DFT results

At the r2SCAN+rVV10 level, one calcium atom on free-standing monolayer 1H-MoS2 with oxygen in place of one sulfur of the upper face (transition state for permeation through the layer) shows a shortest Ca-S distance of 2.46 angstrom and an E_def of the sheet of 7.46 eV.